DFT results

Q: What does r2SCAN ΔSCF on r2SCAN+rVV10 geometries give for a C atom (in C12H29N3Ta; bonded to 3 H and C; one of 7 alike) of the adsorbed product of the step O-H* + Ta(NtBu)(NEt2)3 → O-Ta(NtBu)(NEt2)2* + HNEt2 on amorphous HfO2 surface with OH at an areal density of 6.7 nm⁻² (θ = 0.84 nm⁻²) (remark: not checked against measurements; one small patch, and a learned potential made the glass; the product may have lower forms)?
A: The core-level C 1s binding-energy shift (relative to C bonded to 3 H and C in gaseous Ta(NtBu)(NEt2)3, C-C 1.53 Å) is -0.66 eV, the initial-state part of the C 1s shift (relative to C bonded to 3 H and C in gaseous Ta(NtBu)(NEt2)3, C-C 1.53 Å) is 0.08 eV and the final-state (screening) part of the C 1s shift (relative to C bonded to 3 H and C in gaseous Ta(NtBu)(NEt2)3, C-C 1.53 Å) is -0.74 eV.

Task: estimate the r2SCAN ΔSCF on r2SCAN+rVV10 geometries result for a Ga atom (in C2H6Ga; bonded to H and C, and to 2 O of the surface) of the adsorbed product of the step O-GaEt2* → O-GaHEt* + CH2=CH2 (earlier: GaEt3 binds at O-H and loses Et as C2H6) on low-cristobalite SiO2 (101) facet terminated by single silanols at 4.9/nm² (θ = 0.61 nm⁻²) (remark: its lab check passed, but had no case like this; its calibration, in a metal, may not carry over; the product may have lower forms).
Answer: core-level Ga 2p3/2 binding energy (from the vacuum level of the adsorbate-free surface, calibrated to one measured line) 1123.23 eV